Computed values

Compound  Space group  Case  Theory  Remark  Result
CrReB2  Amm2  -  r²SCAN+rVV10  -  formation energy -0.32 eV/atom
TlLaO3  P63/mmc  in the LaInO3 lattice  GAM  -  average electronic part of the relative permittivity 5.128; isotropically averaged refractive index n(λ → ∞) 2.264; Δn (ne − no) -0.015
BeAg2GeTe3Se  P1  +3% biaxial strain in the (001) plane, other dimensions held  PBEsol  without LO-TO splitting  maximum zone-center phonon frequency (no LO-TO splitting) 430 cm-1
TiZrHfS6  P3m1  uniaxial strain ∥ [11-20]: -0.75%  HSE06+D3(BJ)  -  theoretical lowest direct band-gap energy E_dir 1.061 eV; strain energy per atom 0.547 meV atom⁻¹; uniaxial stress σ (positive in tension) -1.159 GPa
WTa2HfO10  P4mm  shear strain of +5.4% between the [110] and [001] directions  HSE06  without LO-TO splitting  maximum zone-center phonon frequency (no LO-TO splitting) 1051 cm-1
InCu5  C2/m  +1.5% biaxial strain parallel to (001)  r²SCAN+SOC  -  DOS near EF (about ±0.2 eV) 0.304 states/eV per atom
Zn2Sc  Fd-3m  -  r2SCAN  -  theoretical band gap 0.00 eV
PtRu7  Fmm2  -  LDA  -  cell volume per atom 13.3 Å³ per atom
MnP-type ZrTe  -  -  PBEsol  -  DOS near EF (about ±0.2 eV) 0.407 states/eV per atom
LiCu2VSe3S  Cm  -  mBJ  doubtful  CBM effective mass 3.59 mₑ
SnPb2MgTe4  C2/m  -  PBEsol  -  average Te-site bond length (6 nearest neighbors) 3.143 Å
InLaOSe2  Aem2  -  PBEsol  -  theoretical band gap 0.84 eV
CdAuBaGe2  I-4m2  -  PBEsol  -  cell volume per atom 22.9 Å³ per atom
AlInP2  Pmm2  -  PET-OMAD-S (machine-learned potential)  -  shear modulus (VRH average) 34.89 GPa; polycrystalline Young's modulus (Hill) 90.37 GPa; Voigt-Reuss-Hill Poisson ratio ν_VRH 0.295; Vickers hardness HV from an empirical formula 5.268 GPa; longitudinal wave velocity of the polycrystalline aggregate 5.686 km s⁻¹; transverse acoustic velocity vT in polycrystalline form 3.065 km s⁻¹
CoCu7  Fm-3m  in the Rh7Co lattice  PBEsol  without LO-TO splitting  maximum zone-center phonon frequency (no LO-TO splitting) 175 cm-1
CaRaSe2  R-3m  -  HISS  -  lowest zone-center optical phonon frequency (negative if imaginary) 82.35 cm-1